Computed values

Ge1 Mg4 Si1 [#166], biaxially strained by +1.6% in the (0001) plane by GW (G0W0@PBE) => computed minimum vertical band gap 1.189 eV
bismuth, isolated sheet by HSEsol (remark: doubtful: the k-points may have missed a band edge, or a crossing of bands) => computed VBM–CBM gap 0.79 eV